Calculations on Rb₂Ni₃S₄ [Fmmm] (-2.25% uniaxial strain along [010], other dimensions held) with LAK yield a theoretical smallest direct gap of 1.404 eV.
Calculations on Mg5ZnO6 [Cmmm] with HSE06@PBE yield a theoretical band gap of 4.74 eV.
Calculations on Al2PAs [Ima2] with HSE06 (remark: doubtful: it includes the strain energy of another functional's geometry) yield an energy relative to the P-4m2 order of 0.763 meV/atom.
With MACE-MPA-0 (machine-learned potential), we obtain for Ba2SnAs2 [Cmc21] a formation energy of -0.89 eV per atom.
With PBEsol, we obtain for a two-dimensional structure of gallium selenide (GaSe) a theoretical smallest direct gap of 1.786 eV.
With r2SCAN, we obtain for vacancy-ordered double perovskite Rb2SnBr6 [Fm-3m] a formation energy of -1.52 eV per atom.
Calculations on In₄GaAlN₆ [P3m1] with PBEsol yield a bulk modulus of 150 GPa.
With PBEsol, we obtain for MgBi₂TiO₆ [R-3] (+3% biaxial strain in the (0001) plane) an energy relative to the unstrained cell of 16.53 meV/atom and a mean in-plane stress, positive in tension of 7.209 GPa.
With MACE-MPA-0 (machine-learned potential), we obtain for NaLiCu₂Se₂ [P4mm] (-1.5% uniaxial strain along [001]) an energy relative to the unstrained cell of 0.271 meV/atom and a uniaxial stress, positive in tension of -0.292 GPa.
With MACE-MPA-0 (machine-learned potential), we obtain for Pt4Ni4Ge3Si5 [Pm] a lowest optical phonon at the zone centre (negative if imaginary) of 53.16 cm⁻¹.
Calculations on CsAgO [I4/mmm] (+2% biaxial strain in the (001) plane, other dimensions held) with PET-MAD-S 1.6 (machine-learned potential) (remark: without LO-TO splitting) yield a highest zone-center phonon frequency of 478 cm⁻¹.
Calculations on WMo3S8 [Pmm2] with GW (G0W0 from PBE) yield a theoretical band gap of 1.34 eV.
Calculations on Na₂TaNbO₆ [R3] with PW91 yield a formation energy of -2.70 eV per atom.
With optB88-vdW, we obtain for Sr₂TiNbO₆ [P4/mmm] a formation energy of -3.46 eV per atom.
Calculations on KInH2O2 [Amm2] with WC (remark: doubtful: it includes the strain energy of another functional's geometry) yield a formation energy of -1.08 eV per atom.
Calculations on indium (In) [P6/mmm] with PET-OMAD-S (machine-learned potential) yield an elastic constant C11 of 70.12 GPa, an elastic constant C12 of 43.12 GPa, an elastic constant C13 of 14.08 GPa, an elastic constant C33 of 93.85 GPa and an elastic constant C44 of -11.70 GPa.